{"formula": "Rb3NbS2Te2", "sg": "Fmm2", "xc": "HSE06", "bulk modulus B0 [GPa]": 12}
{"formula": "Zr4MnRh3", "sg": "No. 123", "xc": "PBEsol", "bulk modulus B0 [GPa]": 178}
{"formula": "BaMnAl3", "sg": "Pm-3m", "xc": "HSE06", "bulk modulus B0 [GPa]": 76}
{"formula": "Ba2GaSe", "sg": "No. 63", "xc": "PET-OMAD-S (machine-learned potential)", "bulk modulus B0 [GPa]": 29}
{"formula": "HfTaW2Si4C8", "sg": "No. 8", "xc": "PET-MAD-S 1.6 (machine-learned potential)", "bulk modulus B0 [GPa]": 208}
{"formula": "SrInSnH", "sg": "P3m1", "xc": "PET-OMAD-S+D3(BJ) (machine-learned potential)", "bulk modulus B0 [GPa]": 41}
{"formula": "Ti5Ru", "sg": "No. 123", "xc": "PBEsol", "bulk modulus B0 [GPa]": 138}
{"formula": "NbMoN", "sg": "No. 129", "xc": "PET-OMat-S (machine-learned potential)", "bulk modulus B0 [GPa]": 279}
{"formula": "FrZnAs", "sg": "No. 187", "xc": "PET-MAD-S 1.6 (machine-learned potential)", "bulk modulus B0 [GPa]": 35}
{"formula": "ordered CdS0.5Te0.5", "sg": "No. 122", "xc": "SevenNet-l3i5 (machine-learned potential)", "bulk modulus B0 [GPa]": 43}
{"formula": "Ga3SiCN3", "sg": "No. 6", "xc": "r²SCAN", "bulk modulus B0 [GPa]": 203}
{"formula": "ThOPo", "sg": "No. 129", "xc": "rVV10", "bulk modulus B0 [GPa]": 45}
{"formula": "W3SeS5", "sg": "No. 8", "xc": "MACE-MPA-0+D3(BJ) (machine-learned potential)", "bulk modulus B0 [GPa]": 66}
{"formula": "Fr3K2AgSbP", "sg": "No. 160", "xc": "r²SCAN", "bulk modulus B0 [GPa]": 17}
{"formula": "Ba2Sr2Cu", "sg": "P4/mmm", "xc": "PBEsol", "bulk modulus B0 [GPa]": 16}
{"formula": "Ti2Br4ICl", "sg": "Pm", "xc": "rVV10", "bulk modulus B0 [GPa]": 17}
{"formula": "BeHgS2", "sg": "No. 160", "xc": "PBEsol", "bulk modulus B0 [GPa]": 70}
{"formula": "Zr2Pt3Si4", "sg": "Cmce", "xc": "SevenNet-l3i5 (machine-learned potential)", "bulk modulus B0 [GPa]": 167}
{"formula": "BaAg2SnTe3Se", "sg": "P1", "xc": "MACE-MPA-0 (machine-learned potential)", "bulk modulus B0 [GPa]": 20}
{"formula": "MgSc2Pd3", "sg": "P4/mmm", "xc": "r²SCAN", "bulk modulus B0 [GPa]": 112}
{"formula": "Nb3MoAl2C2", "sg": "No. 156", "xc": "PET-OMat-S (machine-learned potential)", "bulk modulus B0 [GPa]": 166}
{"formula": "Ag3InGa3", "sg": "P63/mmc", "xc": "PBEsol", "bulk modulus B0 [GPa]": 76}
{"formula": "Cs8S2TeSe", "sg": "No. 12", "xc": "PBEsol", "remark": "doubtful: it relaxed to a cell whose proportions differ from the given one's by over 8%", "bulk modulus B0 [GPa]": 14}
{"formula": "Fe6Co", "sg": "R-3", "xc": "PBEsol", "bulk modulus B0 [GPa]": 206}